DFT results

bare Si0.5Ge0.5(100), with buckled dimers (p(2×2)), surface Si atom (bonded to 3 Ge, and to C of the adsorbate; 0.4 Å below the adsorbate-free surface's top heavy atom) beside reacted AlMe3 (split into C2H6Al (on Ge and Si) and CH3 (on Si)), coverage 0.82 per nm² / HSE06 ΔSCF on r2SCAN+rVV10 geometries (remark: its lab check passed, but had no case like this; one random arrangement of the alloy; other products may be lower) / BE(Si 2p3/2) relative to E_vac of the surface prior to adsorption (single-line experimental calibration) 104.37 eV / XPS chemical shift of Si 2p3/2 from the substrate component 0.14 eV
pristine (010) facet of Pnma NiSi (smallest lattice constant b), surface Si atom (bonded to 4 Ni and Si, and to C of the adsorbate; 0.1 Å above the adsorbate-free surface's top heavy atom; one of 2 alike) beside intact adsorbed pyridine, coverage 0.89 per nm² / RPBE ΔSCF on r2SCAN+rVV10 geometries (remark: its lab check passed, but had no case like this; the thin slab distorts; the surface is metastable, as it has a lower form) / Si 2p3/2 BE (vs. EF, one-point calibration to experiment) 99.50 eV / XPS chemical shift of Si 2p3/2 from the substrate component -0.18 eV
hydroxylated m-HfO2(-111) slab with 2.3 singly coordinated and 2.3 bridge-bonded OH groups per nm² of surface, Si atom (bonded to 3 H and N; one of 2 alike) of intact adsorbed trisilylamine, coverage 0.76 per nm² / PBEsol ΔSCF on r2SCAN+rVV10 geometries (remark: its lab check passed, but had no case like this) / BE(Si 2p3/2) relative to E_vac of the surface prior to adsorption (single-line experimental calibration) 105.44 eV
bare CoSi2(111), ending in a Si-Co-Si trilayer, surface Si atom (bonded to 3 Co and 2 Si, and to O of the adsorbate; level with the adsorbate-free surface's top heavy atom) beside intact adsorbed COS, coverage 0.91 per nm² / r2SCAN ΔSCF on r2SCAN+rVV10 geometries (remark: its lab check passed, but had no case like this; at best metastable, as a reacted form is lower) / Si 2p3/2 BE (vs. EF, one-point calibration to experiment) 99.76 eV / XPS chemical shift of Si 2p3/2 from the substrate component 0.37 eV / Si 2p3/2 XPS shift due to initial-state effects, measured from the substrate's own peak 0.34 eV / relaxation contribution to the Si 2p3/2 chemical shift with respect to the substrate peak 0.03 eV
Si(100)-(2×1) with the dangling bond of every dimer atom saturated by one F, surface Si atom (bonded to 3 Si, and to Cl of the adsorbate; 1.5 Å below the adsorbate-free surface's top heavy atom) beside reacted ZrCl4 (split into Cl3FZr (with F from the slab, on F) and Cl (on Si)), coverage 0.85 per nm² / PBEsol ΔSCF on r2SCAN+rVV10 geometries (remark: its lab check passed, but had no case like this; other products may be lower) / BE(Si 2p3/2) relative to E_vac of the surface prior to adsorption (single-line experimental calibration) 106.37 eV / XPS chemical shift of Si 2p3/2 from the substrate component 0.74 eV
dried amorphous SiO2, with strained, exposed Si and 1.4 free OH per nm², surface Si atom (bonded to 4 O, and to N of the adsorbate; 1.5 Å below the adsorbate-free surface's top heavy atom) beside intact adsorbed imidazole, coverage 0.69 per nm² / PBEsol ΔSCF on r2SCAN+rVV10 geometries (remark: its lab check passed, but had no case like this; one small patch, and a learned potential made the glass; the surface is metastable, as it has a lower form) / BE(Si 2p3/2) relative to E_vac of the surface prior to adsorption (single-line experimental calibration) 108.93 eV / XPS chemical shift of Si 2p3/2 from the substrate component 0.36 eV
NH2/NH-terminated a-Si3N4 (4.3 NH2 nm⁻², 4.3 NH nm⁻²), surface Si atom (bonded to 4 N; 3.5 Å below the adsorbate-free surface's top heavy atom) beside reacted InMe3 (split into C2H6In (on N) and CH3 (on Si)), coverage 0.86 per nm² / r2SCAN ΔSCF on r2SCAN+rVV10 geometries (remark: its lab check passed, but had no case like this; one small patch, and a learned potential made the glass; the surface is metastable, as it has a lower form; other products may be lower) / BE(Si 2p3/2) relative to E_vac of the surface prior to adsorption (single-line experimental calibration) 105.22 eV / XPS chemical shift of Si 2p3/2 from the substrate component -0.02 eV / Si 2p3/2 XPS shift due to initial-state effects, measured from the substrate's own peak 0.01 eV / relaxation contribution to the Si 2p3/2 chemical shift with respect to the substrate peak -0.03 eV
amorphous Al2O3 with 7.2 OH groups/nm², Si atom (bonded to 2 H and 2 Cl, and to O of the surface) of intact adsorbed SiH2Cl2, coverage 0.90 per nm² / PBEsol ΔSCF on r2SCAN+rVV10 geometries (remark: its lab check passed, but had no case like this; one small patch, and a learned potential made the glass; the surface is metastable, as it has a lower form; a bond of the surface opens) / BE(Si 2p3/2) relative to E_vac of the surface prior to adsorption (single-line experimental calibration) 107.18 eV
bare Ru(0001) slab, Si atom (in C2H6FSi; bonded to F and 2 C, and to Ru of the surface) of reacted SiMe3F (split into C2H6FSi (on Ru) and CH3 (on Ru)), coverage 0.99 per nm² / r2SCAN ΔSCF on r2SCAN+rVV10 geometries (remark: its lab check passed, but had no case like this; other products may be lower) / Si 2p3/2 BE (vs. EF, one-point calibration to experiment) 100.43 eV
bare C54-TiSi2(001), surface Si atom (bonded to 2 Si and 4 Ti, and to Hf of the adsorbate; level with the adsorbate-free surface's top heavy atom) beside intact adsorbed HfCp(NMe2)3, coverage 0.64 per nm² / RPBE ΔSCF on r2SCAN+rVV10 geometries (remark: its lab check passed, but had no case like this; the thin slab distorts; the surface is metastable, as it has a lower form; partly dissociated, with a bond stretched by over 18%) / Si 2p3/2 BE (vs. EF, one-point calibration to experiment) 98.98 eV / XPS chemical shift of Si 2p3/2 from the substrate component -0.10 eV
bare non-crystalline InGaZnO4, Si atom (in H8NSi3; bonded to 2 H and N, and to O of the surface) of reacted trisilylamine (split into H8NSi3 (on O and Zn) and H (on Ga)), coverage 0.86 per nm² / r2SCAN ΔSCF on r2SCAN+rVV10 geometries (remark: its lab check passed, but had no case like this; one small patch, and a learned potential made the glass; other products may be lower) / BE(Si 2p3/2) relative to E_vac of the surface prior to adsorption (single-line experimental calibration) 107.67 eV